| Crystal | Space group | System | Functional | Remark | Result | lab value |
|---|---|---|---|---|---|---|
| CoNi7 | Fm-3m | - | PBEsol+SOC | - | magnetic moment per atom 0.7 μ_B/atom | - |
| AcY2Tl3Te6 | C2/m | - | DFT (r2SCAN) | - | average volume per atom 37 A^3/atom | - |
| PbGeSi2O8 | Immm | - | DFT (PBEsol) | without LO-TO splitting | highest-frequency Γ mode without LO–TO splitting 849 cm^-1 | - |
| SrThCl6 | R-3 | - | DFT (r2SCAN) | - | calculated energy band gap 5.2 eV | - |
| copper mercury tin telluride (Cu2HgSnTe4) | I-42m, No. 121 | biaxial ε∥ = +2.25%, (001) plane | SOGGA | - | calculated energy band gap 0.0 eV | - |
| Mg5Y | Cmmm | +2.4% shear strain between [001] and [100] | DFT (r2SCAN) | - | calculated energy band gap 0.0 eV | - |
| Ag<sub>2</sub>Sc<sub>3</sub>Zn | P4/mmm | - | hybrid DFT (HSE06) | - | enthalpy of formation -0.3 eV/atom | - |
| Ge<sub>2</sub>Si<sub>3</sub>Sn | I-4m2 | -3.6% [001] uniaxial strain | revM06 | - | calculated energy band gap 1.6 eV | - |
| magnesium aluminum oxide spinel | Fd-3m | -0.8% [110] uniaxial strain | PET-MAD-S 1.6 (machine-learned potential) | - | strain energy per atom 0.557 meV/atom; uniaxial stress σ (positive in tension) -2.321 GPa | - |
| BaPbMo2O6 | Fm-3m | - | DFT (r2SCAN) | - | enthalpy of formation -2.1 eV/atom | - |
| AlGaNP | R3m | +1% equibiaxial strain in (0001) | DFT (r2SCAN) | - | a-axis lattice constant 3.554 Å; lattice parameter c 17.28 Å; crystallographic density D<sub>x</sub> 3.733 g/cc; average nearest-neighbour interatomic distance 2.040 Å; d<sub>min</sub>(Ga–first shell) 2.135 Å; maximum distance from Ga to its first-shell neighbors 2.325 Å | - |
| KTl2TaO4 | Cm | - | optB86b-vdW | doubtful: it includes the strain energy of another functional's geometry | enthalpy of formation -2.0 eV/atom | - |
| AlGa<sub>2</sub>Mo<sub>3</sub>Sb<sub>3</sub> | Fmm2 | -2.4% equibiaxial strain in (100) | WC | - | calculated energy band gap 0.0 eV | - |
| AuSn | P2<sub>1</sub>/m | - | DFT (PBEsol) | - | ρ(300 K) 12 μΩ·cm | AuSn (nickel arsenide structure, P63/mmc): resistivity = 10 μΩ cm (298 K, approximate) |
| AlIn<sub>4</sub>Sb<sub>5</sub> | Imm2 | - | mBEEF | - | enthalpy of formation -0.2 eV/atom | - |
| CuScY | I4mm | - | DFT (r2SCAN) | - | crystallographic density D<sub>x</sub> 4.853 g/cc; average nearest-neighbour interatomic distance 2.842 Å; a-axis lattice constant 3.355 Å; lattice parameter c 12.00 Å; mean distance d<sub>avg</sub> of the 12 nearest atoms from the Cu site 3.043 Å | - |
| AlC<sub>2</sub>Ga<sub>3</sub>O<sub>2</sub> | Fmm2 | - | SevenNet-l3i5 (machine-learned potential) | - | bulk elastic modulus 137 GPa | - |
| TiZr<sub>4</sub> | I4/m | - | DFT (PBEsol) | - | bulk elastic modulus 98 GPa | - |
| CdSeTeZn | P3m1 | -3% equibiaxial strain in (0001) | DFT-LDA | - | average volume per atom 27 A^3/atom | - |
| Mg2Y3Sc | P4/mmm | +3% uniaxial strain along [100] | MS-PBEl | - | average volume per atom 29 A^3/atom | - |
| Au<sub>4</sub>Fr<sub>4</sub>S<sub>3</sub>Se | Imm2 | - | r²SCAN+rVV10 | - | m<sub>e</sub>* 0.36 m0 | - |
| BCo<sub>3</sub>Sc | Pm-3m | - | HISS | doubtful | average volume per atom 13 A^3/atom | - |
| AsNi<sub>5</sub>Si | P4/mmm | - | SevenNet-l3i5 (machine-learned potential) | - | bulk elastic modulus 172 GPa | - |
| Eu<sub>3</sub>Se<sub>2</sub>Sn<sub>2</sub>Te<sub>3</sub> | R3m | - | DFT (PBEsol) | - | maximum spin magnetic moment on a single atom 6.843 Bohr magnetons | - |